DFT (PBE) predicts that Fe<sub>3</sub>Pt<sub>2</sub>Co<sub>3</sub> in P-4m2 (+1% biaxial strain in (001), no Poisson relaxation) has a total magnetic moment per atom of 1.8 μB per atom.

In the lab, Co (P63/mmc) shows a saturation moment per atom of 1.72 μB (from saturation magnetisation). DFT (PBEsol) gives hcp Co a total magnetic moment per atom of 1.6 μB per atom.

PBE+D3(BJ) predicts that VSnS4 in C2/m has a total magnetic moment per atom of 0.1 μB per atom.

DFT (PBE) gives Ag<sub>3</sub>CdNiSe<sub>4</sub> in P-43m (uniaxially strained by +1% along [001], zero transverse strain) a total magnetic moment per atom of 0.1 μB per atom.

PBE+U gives Li3VF6 in P21/c a total magnetic moment per atom of 0.2 μB per atom.

DFT (LDA) gives V<sub>3</sub>Sb<sub>2</sub>Se<sub>3</sub> in P-62m (with the lattice vectors of V<sub>3</sub>As<sub>2</sub>Se<sub>3</sub>) a total magnetic moment per atom of 0.4 μB per atom.

DFT (PBE) predicts that RuWO5 in I4mm (+1.5% shear strain between [100] and [001]) has a total magnetic moment per atom of 0.0 μB per atom.

PBE+U predicts that ScMn<sub>2</sub>O<sub>5</sub> in Cmcm has a total magnetic moment per atom of 0.9 μB per atom.

hybrid DFT (HSE06) predicts that In<sub>2</sub>V<sub>2</sub>O<sub>3</sub>S<sub>3</sub> in C2 (antiferromagnetic order between adjacent (100) planes) has a total magnetic moment per atom of 0.0 μB per atom.

DFT (LDA) predicts that RuFe<sub>3</sub>Pb<sub>4</sub> in R3 has a total magnetic moment per atom of 0.8 μB per atom.

DFT (PBE) predicts that NbVO<sub>4</sub> in Cmmm (+2.25% (001) biaxial strain) (remark: not the ground state) has a total magnetic moment per atom of 0.0 μB per atom.

PBE+U predicts that K<sub>3</sub>NaMnCl<sub>6</sub> in R-3c (antiferromagnetic order between adjacent (0001) planes) has a total magnetic moment per atom of 0.0 μB per atom.

DFT (PBE) gives ZnFeNiO4 in Imma (+0.5% biaxial strain in the (100) plane) a total magnetic moment per atom of 0.0 μB per atom.

WC gives Pb2FeHgO4 in P4/mmm a total magnetic moment per atom of 0.4 μB per atom.

DFT (r2SCAN) predicts that Mn<sub>3</sub>FePd<sub>3</sub>Ni in Imm2 (ε_[100] = -1.5%, uniaxial) (remark: not the ground state) has a total magnetic moment per atom of 2.1 μB per atom.

DFT (PBE) gives layered LiNiO<sub>2</sub> in R-3m (-0.75% (0001) biaxial strain) a total magnetic moment per atom of 0.2 μB per atom.